First-principles data

formula	case	method	remark	mean optical permittivity
tetragonal (P42/nmc) ZrO2 with In on 6.25% of the cation sites and compensating vacancies on 1.56% of the O sites	clamped to the polar phase's (111) plane at +2% biaxial strain, in its own lowest orientation, one quasi-random Zr30In2O63 cell	DFT (LDA)	not checked against measurements; the tetragonal cell is distorted, and is tetragonal only on average	5.44
charge-compensated Gd-doped tetragonal ZrO2 (P42/nmc) with Gd on 6.25% of cation sites and vacancies on 1.56% of O sites	epitaxially strained to the (111) plane of the polar phase at 0% biaxial strain, in its own lowest-energy orientation, single Zr30Gd2O63 SQS	DFT-r2SCAN	not checked against measurements	5.01
charge-compensated In-doped tetragonal ZrO2 (P42/nmc) with In on 6.25% of cation sites and vacancies on 1.56% of O sites	σ = 0, single SQS configuration, Zr30In2O63	r2SCAN+rVV10	not checked against measurements	5.06
tetragonal polymorph of Hf0.5Zr0.5O2 (P42/nmc) with 12.5% of its cation sites taken by Lu and 12.5% by Nb	σ = 0, single SQS configuration, Hf12Zr12Lu4Nb4O64	DFT (LDA)	not checked against measurements	5.47
ZrO2 (polar orthorhombic, Pca2_1) co-doped with Gd on 12.5% and Ti on 6.25% of cation sites, with charge-compensating vacancies on 3.12% of the O sublattice	σ = 0, single SQS configuration, Zr26Gd4Ti2O62	DFT-PBEsol	not checked against measurements; the polar phase is strongly distorted	5.44
monoclinic (P21/c) Hf0.5Zr0.5O2 with Ge on 3.12% of the cation sites and Ti on 3.12% of the cation sites	stress-free, one quasi-random Hf15Zr15GeTiO64 cell	DFT-PBEsol	not checked against measurements	5.18
ZrO2 in the tetragonal P42/nmc phase with 6.25% titanium substitution on the cation sublattice	epitaxially strained to the (111) plane of the polar phase at +3% biaxial strain, in its own lowest-energy orientation, single Zr30Ti2O64 SQS	DFT-r2SCAN	not checked against measurements; the tetragonal cell is distorted, and is tetragonal only on average	5.04
polar orthorhombic (Pca21) HfO2 with Mn on 6.25% of the cation sites and compensating vacancies on 3.12% of the O sites	stress-free, one quasi-random Hf30Mn2O62 cell	DFT-r2SCAN	not checked against measurements	4.67
Hf0.5Zr0.5O2 with the monoclinic P21/c structure, Gd acceptors on 12.5% of the cation sublattice, O-site vacancies (3.12%) providing charge compensation	σ = 0, single SQS configuration, Hf14Zr14Gd4O62	DFT-HSE06	not checked against measurements	4.28
polar o-Hf0.5Zr0.5O2 co-doped with cation-site Y (3.12%) and anion-site H (1.56%)	σ = 0, single SQS configuration, Zr16Hf15YO63H	DFT (LDA)	not checked against measurements	5.32
Ge-doped polar orthorhombic ZrO2 (Pca2₁) with Ge on 3.12% of cation sites	σ = 0, single SQS configuration, Zr31GeO64	r2SCAN+rVV10	not checked against measurements	5.03
sub-stoichiometric tetragonal ZrO2 (P42/nmc) with 1.56% uncompensated vacancies on O sites	relaxed lattice, Zr32O63 simulation cell	r2SCAN+rVV10	not checked against measurements	5.31
tetragonal (P42/nmc) HfO2 with Ti on 12.5% of the cation sites	clamped to the polar phase's (111) plane at -2% biaxial strain, in its own lowest orientation, one quasi-random Hf28Ti4O64 cell	DFT-PBEsol	not checked against measurements; the tetragonal cell is distorted, and is tetragonal only on average	5.34
HfO2 in the tetragonal P42/nmc phase with 6.25% tin substitution on the cation sublattice	σ = 0, single SQS configuration, Hf30Sn2O64	DFT (LDA)	not checked against measurements	5.21
Sr-doped t-HfO2 (P42/nmc, 6.25% cation substitution, 3.12% of O sites vacant for charge compensation, dopants filling successive cation planes normal to the polar-phase c axis)	relaxed lattice, Hf30Sr2O62 simulation cell	DFT-r2SCAN	not checked against measurements; the tetragonal cell is distorted, and is tetragonal only on average	4.61
ZrO2 (polar orthorhombic, Pca2_1) co-doped with Gd on 12.5% and Ge on 6.25% of cation sites, with charge-compensating vacancies on 3.12% of the O sublattice	σ = 0, single SQS configuration, Zr26Gd4Ge2O62	DFT-r2SCAN	not checked against measurements; the polar phase is strongly distorted	4.81
monoclinic (P21/c) ZrO2 with Yb on 6.25% of the cation sites and compensating vacancies on 1.56% of the O sites	stress-free, one quasi-random Zr30Yb2O63 cell	DFT-r2SCAN	not checked against measurements	4.77
charge-compensated Sc-doped tetragonal ZrO2 (P42/nmc) with Sc on 12.5% of cation sites and vacancies on 3.12% of O sites	σ = 0, single SQS configuration, Zr28Sc4O62	DFT-r2SCAN	not checked against measurements	4.99
Ce-doped t-ZrO2 (P42/nmc, 12.5% cation substitution, dopants clustered on adjacent sites)	relaxed lattice, Zr28Ce4O64 simulation cell	DFT-HSE06	not checked against measurements	4.86
ZrO2 with the monoclinic P21/c structure, Cr acceptors on 6.25% of the cation sublattice, O-site vacancies (1.56%) providing charge compensation	σ = 0, single SQS configuration, Zr30Cr2O63	r2SCAN+rVV10	not checked against measurements	4.89
ZrO2 with the monoclinic P21/c structure, Co acceptors on 6.25% of the cation sublattice, O-site vacancies (3.12%) providing charge compensation	σ = 0, single SQS configuration, Zr30Co2O62	DFT (LDA)	not checked against measurements; the gap is narrow, which makes responses unsure	5.42
m-ZrO2 (space group P21/c) with substitutional Y at 12.5% and Ti at 6.25% of cation sites plus charge-compensating vacancies at 3.12% of O sites	σ = 0, single SQS configuration, Zr26Y4Ti2O62	DFT-r2SCAN	not checked against measurements	4.74
Hf0.5Zr0.5O2 in the tetragonal P42/nmc phase	epitaxially strained to the (101) plane of the polar phase at +2% biaxial strain, in its own lowest-energy orientation, single Hf16Zr16O64 SQS	DFT-r2SCAN	not checked against measurements; the tetragonal cell is distorted, and is tetragonal only on average	4.86
charge-compensated Lu-doped tetragonal Hf0.5Zr0.5O2 (P42/nmc) with Lu on 12.5% of cation sites and vacancies on 3.12% of O sites	σ = 0, single SQS configuration, Hf14Zr14Lu4O62	DFT-HSE06	not checked against measurements	4.48